| Crystal | Space group | Case | Method | Remark | Result | experimental value |
|---|---|---|---|---|---|---|
| cobalt zirconium silicide Co2ZrSi2 | I4/mmm | - | r²SCAN | - | mean atomic volume 13.3 A^3/atom | - |
| SbN2F5 | Immm | - | PET-MAD-S 1.6+D3(BJ) (machine-learned potential) | without LO-TO splitting | highest-frequency Γ mode without LO–TO splitting 2422 1/cm | - |
| CeAu2Si2 | I4/mmm | - | GGA-PBEsol | - | magnetic moment per atom 0.12 μB/atom | - |
| TiNi3 intermetallic | Fm-3m | - | EAM (force field) | without LO-TO splitting | highest-frequency Γ mode without LO–TO splitting 293 1/cm | - |
| Y2Al3Si2 | C2/m | - | HSE | - | Debye temperature derived from elastic moduli 531.7 K | - |
| CuZrF6 (copper(II) hexafluorozirconate) | P2/c | - | GGA-PBEsol | - | calculated density 3.877 g/cc; mean nearest-neighbor separation 1.986 angstrom; a-axis lattice constant 5.623 angstrom; b-axis lattice constant 5.345 angstrom; lattice parameter c 7.681 angstrom; conventional-cell β 94.03 degrees | - |
| CrNi2Sn | Pm-3m | - | PBEsol+DMFT | not the ground state | computed band gap Eg 0.00 eV | - |
| Hf2VS2Se4 | P-3m1 | [0001] axis strained by +1.6%, remaining dimensions unchanged | v2-sregTM | - | density of states within about 0.2 eV of the Fermi energy 0.233 states/eV per atom; spin polarization around the Fermi energy 80.88 %; largest atomic spin magnetic moment 1.267 μ_B | - |
| lithium scandium bismuth oxide LiSc2BiO6 | R3 | biaxially strained by -0.75% in the (0001) plane | HSE | - | a-axis lattice constant 5.315 angstrom; lattice parameter c 14.46 angstrom; calculated density 5.661 g/cc; mean nearest-neighbor separation 2.052 angstrom; shortest bond length from Li to its first coordination sphere 2.071 angstrom; longest Li bond length in the first coordination shell 2.071 angstrom | - |
| lithium mercury phosphide Li4HgP2 | R-3m | - | MACE-MPA-0 (machine-learned potential) | - | mean atomic volume 19.2 A^3/atom | - |
| RbCoF3 | P4/mmm | - | revTPSS | - | largest atomic spin magnetic moment 2.687 μ_B | RbCoF3 (phase not stated): ordered moment = 3 μB (for Co, 4.2 K) |
| In5BSb6 | C222 | - | PET-MAD-S 1.6 (machine-learned potential) | - | mean atomic volume 31.4 A^3/atom | - |
| MnAu2Sn intermetallic | Fm-3m | -1.5% uniaxial strain parallel to [111] | PBEsol+DMFT | - | long-time d-shell moment in the paramagnet (maximum over sites) 3.787 μ_B; max. d-shell μ_inst 3.871 μ_B | - |
| Zr2FeIn3 intermetallic | P6_3/mmc | - | MACE-MPA-0 (machine-learned potential) | not the ground state | formation energy per atom -0.03 eV per atom | - |
| silver niobium tungsten oxide AgNbWO6 | P-42_1m | - | MS2 | doubtful | mh* (harmonic average over directions) 4.670 m0 | - |
| Fe7Cu intermetallic | Fm-3m | - | r²SCAN | - | formation energy per atom 0.11 eV per atom | - |